{"formula": "SrMg2Ir2", "case": "(100) thin film, slab thickness of about 11 Å, indexed in the ordered cell, Ir atoms nearest the surface replaced with Rh", "xc": "LDA", "work function φ [eV]": 3.9}